Calculated properties

Calculations on neutral interstitial La in ordered LaCl1.5I1.5 (space group No. 38) (supercell size: 24 atoms) with DFT-LDA yield a calculated maximum bandgap in the neighbourhood of the Fermi energy of 1.592 eV and a calculated energy separation between the highest filled and lowest empty states of 0.025 eV.
Calculations on Li substituting for Hg in HgZnS2 (space group P3m1) (1 in 9) with PBE0 yield a calculated maximum bandgap in the neighbourhood of the Fermi energy of 1.412 eV, a calculated energy separation between the highest filled and lowest empty states of 0.844 eV, a total magnetization of the cell of 1 μ_B and a maximum atom-resolved spin moment of 0.074 μ_B.